Formula & Space group & System & Method & Remark & Result \\
\hline
amorphous InGaZnO4 of low density (5.24 g/cm³) & - & In atom (with a share of the trapped electrons; neighbours O at 2.03, 2.19 and 2.20 Å; nearest metal In at 2.77 Å; 1.98 Å from the defect) at an O vacancy (charge 0; the missing O was bonded to 3 In and 1 Zn; nearest metals In at 1.5 Å, In at 2.0 Å, Zn at 2.8 Å, In at 2.8 Å and In at 3.3 Å) & r2SCAN ΔSCF & not checked against measurements; a learned potential made the glass & core-level In 3d binding-energy shift (relative to its element's mean in the defect-free film) -0.28 eV \\
a-InGaZnO (In:Ga:Zn = 2:1:1) & - & In atom (with a share of the trapped electrons; neighbours O at 2.03, 2.10 and 2.16 Å; nearest metal Zn at 2.67 Å; 1.83 Å from the defect) at an O vacancy (charge 0; the missing O was bonded to 3 In and 1 Zn; nearest metals Zn at 1.7 Å, In at 1.8 Å, In at 2.2 Å, In at 2.6 Å and Zn at 3.5 Å) & HSE06 ΔSCF on r2SCAN geometries & not checked against measurements; a learned potential made the glass & core-level In 3d binding-energy shift (relative to its element's mean in the defect-free film) -0.39 eV \\
bixbyite In2O3 & Ia-3 & Mg on In's site, charge -1, on the In site with 6 O at 2.18 Å, atom: In with 6 O at 2.14 to 2.23 Å, 3.3 Å from the defect & r2SCAN ΔSCF & such values missed their lab check, which had only other elements & core-level In 3d binding-energy shift (relative to the same site in the perfect crystal) -0.43 eV; core-level In 3d binding-energy shift (relative to the mean over In's sites in the perfect crystal) -0.42 eV; initial-state part of the In 3d shift (relative to the same site in the perfect crystal) -0.43 eV; final-state (screening) part of the In 3d shift (relative to the same site in the perfect crystal) 0.00 eV \\
ZB InP & - & $\mathrm{Si_{In}}$, charge +1, atom: In with 4 P at 2.55 to 2.63 Å, 4.1 Å from the defect & PBEsol ΔSCF on r2SCAN geometries & such values missed their lab check, which had only other elements; one k-point can split like atoms by about 0.3 eV & core-level In 3d binding-energy shift (relative to the perfect crystal) 0.28 eV \\
amorphous In-Ga-Zn oxide (In:Ga:Zn = 5:1:3) & - & In atom (with a share of the trapped electrons; neighbours O at 2.26, 2.32, 2.47 and 2.51 Å; nearest metal Ga at 3.12 Å; 3.08 Å from the defect) at interstitial H (charge -1; as a hydroxyl; nearest metals Zn at 2.4 Å, In at 2.5 Å, In at 2.6 Å, In at 2.9 Å and In at 3.1 Å) & r2SCAN ΔSCF & not checked against measurements; a learned potential made the glass; it may ionize in a larger cell; metals trap two of the electrons, and in HSE06 such forms are almost never as stable as charge +1; includes a lasting rearrangement of the glass; without the cell's charged background, about 0.2 eV higher per unit of positive charge & core-level In 3d binding-energy shift (relative to its element's mean in the defect-free film) -0.45 eV \\
amorphous In-Ga-Zn oxide (In:Ga:Zn = 3:1:1) & - & In atom (neighbours O at 2.03, 2.15, 2.16, 2.16, 2.38 and 2.55 Å; nearest metal Zn at 3.00 Å; 2.77 Å from the defect) at interstitial H (charge +1; as a hydroxyl; nearest metals In at 2.6 Å, In at 2.6 Å, In at 2.8 Å, In at 2.9 Å and In at 3.1 Å) & r2SCAN ΔSCF & not checked against measurements; a learned potential made the glass; without the cell's charged background, about 0.2 eV higher per unit of positive charge & core-level In 3d binding-energy shift (relative to its element's mean in the defect-free film) 0.08 eV \\
amorphous In-Ga-Zn oxide (In:Ga:Zn = 4:1:1) & - & In atom (neighbours O at 2.11, 2.17, 2.25, 2.25 and 2.38 Å; H at 1.87 Å; nearest metal In at 3.23 Å; 1.8 Å from the defect) at an O vacancy holding one H (charge -1; as H on metal; the missing O was bonded to 4 In; nearest metals In at 1.8 Å, In at 2.0 Å, In at 2.6 Å, In at 2.8 Å and In at 3.4 Å) & LAK ΔSCF on r2SCAN geometries & not checked against measurements; a learned potential made the glass; it may ionize in a larger cell; metals trap two of the electrons, and in HSE06 such forms are almost never as stable as charge +1; without the cell's charged background, about 0.2 eV higher per unit of positive charge & core-level In 3d binding-energy shift (relative to its element's mean in the defect-free film) 0.21 eV \\
amorphous In-Ga-Zn oxide (In:Ga:Zn = 1:1:4) & - & In atom (neighbours O at 2.08, 2.13, 2.14, 2.16 and 2.62 Å; nearest metal Zn at 3.02 Å; 2.49 Å from the defect) at interstitial H (charge +1; as a hydroxyl; nearest metals Zn at 2.3 Å, Zn at 2.4 Å, Zn at 2.4 Å, In at 2.5 Å and Zn at 2.6 Å) & HSE06 ΔSCF on r2SCAN geometries & not checked against measurements; a learned potential made the glass; includes a lasting rearrangement of the glass; without the cell's charged background, about 0.2 eV higher per unit of positive charge & core-level In 3d binding-energy shift (relative to its element's mean in the defect-free film) 0.76 eV \\
amorphous In-Ga-Zn oxide (In:Ga:Zn = 4:2:3) & - & metal with a share of the trapped electrons at an O vacancy (charge 0) & LAK ΔSCF on r2SCAN geometries & not checked against measurements; a learned potential made the glass; some sites may ionize in a larger cell; some sites include a lasting rearrangement of the glass & core-level In 3d binding-energy shift (relative to its element's mean in the defect-free film, mean over 21 sites where that is In) -0.35 eV; core-level In 3d binding-energy shift (relative to its element's mean in the defect-free film, lowest of 21 sites where that is In) -0.91 eV; core-level In 3d binding-energy shift (relative to its element's mean in the defect-free film, highest of 21 sites where that is In) 0.06 eV; scatter (1σ) of the core-level In 3d binding-energy shift (over 21 sites where that is In) 0.26 eV; core-level In 3d binding-energy shift (relative to its element's mean in the defect-free film, mean over the 3 sites where it's bonded to 3 O) -0.18 eV; core-level In 3d binding-energy shift (relative to its element's mean in the defect-free film, mean over the 11 sites where it's bonded to 4 O) -0.35 eV \\
amorphous In-Ga-Zn oxide (In:Ga:Zn = 10:1:1) & - & In atom (with a share of the trapped electrons; neighbours O at 2.10, 2.19, 2.30, 2.37 and 2.59 Å; nearest metal In at 2.90 Å; 1.7 Å from the defect) at an O vacancy (charge 0; the missing O was bonded to 2 In and 1 Ga; nearest metals In at 1.7 Å, In at 1.8 Å, Ga at 2.2 Å, In at 3.6 Å and Zn at 3.8 Å) & r2SCAN ΔSCF & not checked against measurements; a learned potential made the glass; it may ionize in a larger cell & core-level In 3d binding-energy shift (relative to its element's mean in the defect-free film) -0.60 eV \\
amorphous In-Zn oxide (In:Zn = 1:1) & - & In atom (neighbours O at 2.05, 2.06, 2.09, 2.22 and 2.36 Å; nearest metal Zn at 3.21 Å), defect-free, quenched sample 4 & HSE06 ΔSCF on r2SCAN geometries & not checked against measurements; a learned potential made the glass & core-level In 3d binding-energy shift (relative to its element's mean in the defect-free film) 0.32 eV \\
amorphous oxide of In and Ga in the atomic ratio 1:1 & - & In atom (with a share of the trapped electrons; neighbours O at 2.10, 2.15, 2.19 and 2.30 Å; nearest metal In at 2.91 Å; 2.0 Å from the defect) at an O vacancy holding one H (charge -1; as H on metal; the missing O was bonded to 3 In and 1 Ga; nearest metals In at 2.0 Å, Ga at 2.1 Å, In at 2.2 Å, In at 2.4 Å and Ga at 3.2 Å) & HSE06 ΔSCF on r2SCAN geometries & not checked against measurements; a learned potential made the glass; it may ionize in a larger cell; metals trap two of the electrons, and in HSE06 such forms are almost never as stable as charge +1; without the cell's charged background, about 0.2 eV higher per unit of positive charge & core-level In 3d binding-energy shift (relative to its element's mean in the defect-free film) -1.15 eV \\
amorphous oxide of In and Ga in the atomic ratio 2:1 & - & In atom (with a share of the trapped electrons; neighbours O at 2.05, 2.25 and 2.35 Å; H at 2.23 Å; nearest metal In at 2.91 Å; 1.71 Å from the defect) at an O vacancy holding one H (charge -1; as H on metal; the missing O was bonded to 3 In and 1 Ga; nearest metals In at 1.7 Å, Ga at 2.2 Å, In at 2.2 Å, Ga at 2.5 Å and Ga at 3.5 Å) & LAK ΔSCF on r2SCAN geometries & not checked against measurements; a learned potential made the glass; metals trap two of the electrons, and in HSE06 such forms are almost never as stable as charge +1; without the cell's charged background, about 0.2 eV higher per unit of positive charge & core-level In 3d binding-energy shift (relative to its element's mean in the defect-free film) -0.13 eV \\
amorphous Al$_{2}$O$_{3}$/amorphous In$_{3}$GaZn$_{2}$O$_{8}$ heterostructure & - & In atom (bonded to 4 O at 2.03 to 2.12 Å; 3.5 Å from the defect's centre; 4.9 Å into the amorphous In3GaZn2O8 from the interface) at an O vacancy with added 2 H (charge +2; 2.0 Å into the amorphous In3GaZn2O8 from the interface) in a stack & r2SCAN ΔSCF on HSE06 geometries & atoms' shifts narrowly missed their lab check; one small model of the interface; includes a wider rearrangement of the stack; the passivant doesn't stay bonded at the defect & core-level In 3d binding-energy shift (relative to the same atom without the defect) 0.96 eV \\
Al$_{2}$O$_{3}$ on In$_{0.5}$Ga$_{0.5}$As(001) (As-term.) & - & In atom (bonded to 4 As at 2.61 to 2.62 Å; 8.4 Å into the In0.5Ga0.5As from the interface) in a stack & PBEsol ΔSCF on HSE06 geometries & atoms' shifts narrowly missed their lab check; one small model of the interface; the alloy is an ordered stand-in & core-level In 3d binding-energy shift (relative to the mean line inside the In0.5Ga0.5As) 0.00 eV; initial-state part of the In 3d shift (relative to the mean line inside the In0.5Ga0.5As) 0.00 eV; final-state (screening) part of the In 3d shift (relative to the mean line inside the In0.5Ga0.5As) 0.00 eV \\
a-InGaZnO (In:Ga:Zn = 2:3:1) & - & In atom (with a share of the trapped electrons; neighbours O at 2.13, 2.21, 2.22 and 2.42 Å; nearest metal Ga at 2.69 Å; 2.03 Å from the defect) at an O vacancy (charge 0; the missing O was bonded to 1 In, 1 Ga and 1 Zn; nearest metals Ga at 1.4 Å, Zn at 2.0 Å, In at 2.0 Å, In at 3.3 Å and Zn at 3.4 Å) & HSE06 ΔSCF on r2SCAN geometries & not checked against measurements; a learned potential made the glass & core-level In 3d binding-energy shift (relative to its element's mean in the defect-free film) -0.32 eV \\
a-InGaZnO (In:Ga:Zn = 2:1:3) & - & In atom (with a share of the trapped electrons; neighbours O at 2.09, 2.16, 2.29 and 2.58 Å; nearest metal In at 2.76 Å; 2.74 Å from the defect) at an O vacancy holding one H (charge -1; as H on metal; the missing O was bonded to 1 In and 2 Zn; nearest metals Zn at 1.9 Å, Zn at 2.2 Å, In at 2.4 Å, In at 2.8 Å and Zn at 3.1 Å) & HSE06 ΔSCF on r2SCAN geometries & not checked against measurements; a learned potential made the glass; it may ionize in a larger cell; metals trap two of the electrons, and in HSE06 such forms are almost never as stable as charge +1; without the cell's charged background, about 0.2 eV higher per unit of positive charge & core-level In 3d binding-energy shift (relative to its element's mean in the defect-free film) -0.28 eV \\
a-InGaZnO (In:Ga:Zn = 3:1:2) & - & In atom (with a share of the trapped electrons; neighbours O at 2.17, 2.19 and 2.24 Å; nearest metal Zn at 3.09 Å; 2.58 Å from the defect) at interstitial H (charge -1; as a hydroxyl; nearest metals Ga at 2.4 Å, In at 2.6 Å, In at 2.7 Å, Zn at 3.3 Å and In at 3.6 Å) & r2SCAN ΔSCF & not checked against measurements; a learned potential made the glass; it may ionize in a larger cell; metals trap two of the electrons, and in HSE06 such forms are almost never as stable as charge +1; without the cell's charged background, about 0.2 eV higher per unit of positive charge & core-level In 3d binding-energy shift (relative to its element's mean in the defect-free film) -1.15 eV \\
amorphous HfO$_{2}$/amorphous InGaZnO$_{4}$ heterostructure & - & In atom (bonded to 4 O at 2.03 to 2.17 Å; 2.6 Å into the amorphous InGaZnO4 from the interface) in a stack & HSE06 ΔSCF & atoms' shifts narrowly missed their lab check; one small model of the interface & core-level In 3d binding-energy shift (relative to the mean line inside the amorphous InGaZnO4) 0.16 eV \\
amorphous oxide of In and Zn in the atomic ratio 1:5 & - & In atom (with a share of the trapped electrons; neighbours O at 2.09, 2.18, 2.24 and 2.38 Å; nearest metal In at 2.80 Å; 2.05 Å from the defect) at an O vacancy holding one H (charge -1; as H on metal; the missing O was bonded to 3 In; nearest metals In at 2.1 Å, In at 2.1 Å, In at 2.3 Å, In at 3.5 Å and Zn at 3.5 Å) & HSE06 ΔSCF on r2SCAN geometries & not checked against measurements; a learned potential made the glass; it may ionize in a larger cell; metals trap two of the electrons, and in HSE06 such forms are almost never as stable as charge +1; without the cell's charged background, about 0.2 eV higher per unit of positive charge & core-level In 3d binding-energy shift (relative to its element's mean in the defect-free film) -0.61 eV \\